First-principles data

Ga4Br7 in R-3m, -0.75% biaxial strain in the (0001) plane by PET-MAD-S 1.6 (machine-learned potential) → mean atomic volume 32 Å3/atom
Zn2SnGeO6 in R3 by rigid-ion Morse (force field) → mean atomic volume 10 Å3/atom